Simulation summary

crystal; system; functional; remark; elastic tensor component C44 [GPa]; elastic tensor component C55 [GPa]; elastic tensor component C66 [GPa]
polar orthorhombic (Pca21) ZrO2 with Ca on 3.12% of the cation sites and compensating vacancies on 1.56% of the O sites; (111) film at +3% biaxial strain, one quasi-random Zr31CaO63 cell, single domain, axis 1 the long one and 3 along the polarization as counted from fluorite; r2SCAN+rVV10; not checked against measurements; 63; 33; 70
ZrO2:(La,Nb) in the polar Pca2₁ phase, on 3.12% and 3.12% of cation sites respectively; no applied stress, random alloy modelled by one Zr30LaNbO64 SQS, single-domain, axis convention: 1 the longest axis, 3 parallel to P on the fluorite-referenced branch; LDA; not checked against measurements; 84; 89; 125
polar orthorhombic (Pca21) Hf0.5Zr0.5O2 with Ti on 6.25% of the cation sites; film orientation (001), biaxial strain 0%, alloy model: one Hf15Zr15Ti2O64 SQS, domain state: single, tensor axes: 1 = long axis, 3 = P direction from the fluorite reference; PBEsol; not checked against measurements; 83; 80; 123
polar orthorhombic (Pca21) HfO2 with Ca on 3.12% of the cation sites and compensating vacancies on 1.56% of the O sites; (111) film at +2% biaxial strain, one quasi-random Hf31CaO63 cell, single domain, axis 1 the long one and 3 along the polarization as counted from fluorite; LDA; not checked against measurements; 82; 76; 112
Y-substituted polar orthorhombic HfO2 with Y on 12.5% of cation sites and 3.12% of the O sites vacant to compensate it; no applied stress, random alloy modelled by one Hf28Y4O62 SQS, single-domain, axis convention: 1 the longest axis, 3 parallel to P on the fluorite-referenced branch; LDA; not checked against measurements; 76; 65; 105
polar orthorhombic (Pca21) ZrO2 with Ti on 12.5% of the cation sites; (111) film at 0% biaxial strain, one quasi-random Zr28Ti4O64 cell, single domain, axis 1 the long one and 3 along the polarization as counted from fluorite; r2SCAN+rVV10; not checked against measurements; 80; 70; 114
polar orthorhombic (Pca21) Hf0.5Zr0.5O2 with Y on 3.12% of the cation sites, Sc on 3.12% of the cation sites and compensating vacancies on 1.56% of the O sites; stress-free, one quasi-random Hf15Zr15YScO63 cell, single domain, axis 1 the long one and 3 along the polarization as counted from fluorite; r2SCAN+rVV10; not checked against measurements; 86; 85; 121
polar orthorhombic (Pca21) Hf0.5Zr0.5O2 with Ce on 6.25% of the cation sites; film orientation (001), biaxial strain +1%, alloy model: one Hf15Zr15Ce2O64 SQS, domain state: single, tensor axes: 1 = long axis, 3 = P direction from the fluorite reference; LDA; not checked against measurements; 87; 86; 120
polar orthorhombic (Pca21) ZrO2 with Ba on 3.12% of the cation sites and compensating vacancies on 1.56% of the O sites; (001) film at -1% biaxial strain, one quasi-random Zr31BaO63 cell, single domain, axis 1 the long one and 3 along the polarization as counted from fluorite; r2SCAN+rVV10; not checked against measurements; 87; 89; 122
polar orthorhombic (Pca21) ZrO2 with La on 6.25% of the cation sites and Nb on 6.25% of the cation sites; (001) film at +2% biaxial strain, one quasi-random Zr28La2Nb2O64 cell, single domain, axis 1 the long one and 3 along the polarization as counted from fluorite; LDA; not checked against measurements; 78; 68; 98
Mg-substituted polar orthorhombic HfO2 with Mg on 3.12% of cation sites and 1.56% of the O sites vacant to compensate it; film orientation (001), biaxial strain -2%, alloy model: one Hf31MgO63 SQS, domain state: single, tensor axes: 1 = long axis, 3 = P direction from the fluorite reference; PBEsol; not checked against measurements; 88; 95; 138
polar orthorhombic (Pca21) ZrO2 with La on 3.12% of the cation sites and F on 1.56% of the anion sites; stress-free, one quasi-random Zr31LaO63F cell, single domain, axis 1 the long one and 3 along the polarization as counted from fluorite; r2SCAN+rVV10; not checked against measurements; 85; 85; 119
polar orthorhombic (Pca21) HfO2 with Ba on 3.12% of the cation sites and compensating vacancies on 1.56% of the O sites; (001) film at +3% biaxial strain, one quasi-random Hf31BaO63 cell, single domain, axis 1 the long one and 3 along the polarization as counted from fluorite; LDA; not checked against measurements; 83; 62; 96
Mn-substituted polar orthorhombic Hf0.5Zr0.5O2 with Mn on 3.12% of cation sites and 1.56% of the O sites vacant to compensate it; no applied stress, random alloy modelled by one Zr16Hf15MnO63 SQS, single-domain, axis convention: 1 the longest axis, 3 parallel to P on the fluorite-referenced branch; r2SCAN; not checked against measurements; 84; 80; 118
polar orthorhombic (Pca21) Hf0.5Zr0.5O2 with Ge on 6.25% of the cation sites; (001) film at 0% biaxial strain, one quasi-random Hf15Zr15Ge2O64 cell, single domain, axis 1 the long one and 3 along the polarization as counted from fluorite; r2SCAN; not checked against measurements; 83; 56; 102
HfO2 in the polar orthorhombic Pca2_1 structure with La replacing 12.5% and Ti replacing 6.25% of the cations, charge-balanced by vacancies on 3.12% of the O sites; no applied stress, random alloy modelled by one Hf26La4Ti2O62 SQS, single-domain, axis convention: 1 the longest axis, 3 parallel to P on the fluorite-referenced branch; PBEsol; "not checked against measurements; the polar phase is strongly distorted"; 66; 26; 76
polar orthorhombic (Pca21) ZrO2 with Y on 6.25% of the cation sites and Nb on 6.25% of the cation sites; (001) film at +2% biaxial strain, one quasi-random Zr28Y2Nb2O64 cell, single domain, axis 1 the long one and 3 along the polarization as counted from fluorite; LDA; not checked against measurements; 81; 76; 105
Bi-substituted polar orthorhombic Hf0.5Zr0.5O2 with Bi on 18.8% of cation sites and 4.69% of the O sites vacant to compensate it; no applied stress, random alloy modelled by one Hf13Zr13Bi6O61 SQS, single-domain, axis convention: 1 the longest axis, 3 parallel to P on the fluorite-referenced branch; r2SCAN+rVV10; not checked against measurements; 64; 62; 67
Ca-substituted polar orthorhombic HfO2 with Ca on 6.25% of cation sites and 3.12% of the O sites vacant to compensate it; film orientation (111), biaxial strain -2%, alloy model: one Hf30Ca2O62 SQS, domain state: single, tensor axes: 1 = long axis, 3 = P direction from the fluorite reference; LDA; not checked against measurements; 90; 89; 123
polar orthorhombic (Pca21) Hf0.5Zr0.5O2 with In on 12.5% of the cation sites and Ta on 12.5% of the cation sites; stress-free, one quasi-random Hf12Zr12In4Ta4O64 cell, single domain, axis 1 the long one and 3 along the polarization as counted from fluorite; PBEsol; not checked against measurements; 82; 78; 116
Gd-substituted polar orthorhombic HfO2 with Gd on 6.25% of cation sites and 1.56% of the O sites vacant to compensate it; no applied stress, random alloy modelled by one Hf30Gd2O63 SQS, single-domain, axis convention: 1 the longest axis, 3 parallel to P on the fluorite-referenced branch; PBEsol; not checked against measurements; 85; 80; 117
Hf0.5Zr0.5O2 in the polar orthorhombic Pca2_1 structure with Al replacing 12.5% and Ce replacing 6.25% of the cations, charge-balanced by vacancies on 3.12% of the O sites; no applied stress, random alloy modelled by one Hf13Zr13Al4Ce2O62 SQS, single-domain, axis convention: 1 the longest axis, 3 parallel to P on the fluorite-referenced branch; HSE06; "not checked against measurements; the polar phase is strongly distorted"; 58; 36; 77
polar orthorhombic (Pca2_1) Hf0.5Zr0.5O2, Sc on 6.25% of cation sites, compensating O vacancies on 1.56% of O sites, uncompensated O vacancies on 3.12% of O sites; no applied stress, random alloy modelled by one Hf15Zr15Sc2O61 SQS, single-domain, axis convention: 1 the longest axis, 3 parallel to P on the fluorite-referenced branch; PBEsol; not checked against measurements; 78; 79; 111
Mg-substituted polar orthorhombic Hf0.5Zr0.5O2 with Mg on 3.12% of cation sites and 1.56% of the O sites vacant to compensate it; film orientation (111), biaxial strain -3%, alloy model: one Zr16Hf15MgO63 SQS, domain state: single, tensor axes: 1 = long axis, 3 = P direction from the fluorite reference; r2SCAN; not checked against measurements; 86; 88; 124